DFT results

I-Cu2WS4 (space group I-42m); r2SCAN+rVV10; magnetic moment: 0.00 μB per atom
ScInSe3 (space group I41/amd); r2SCAN+rVV10; magnetic moment: 0.00 μB per atom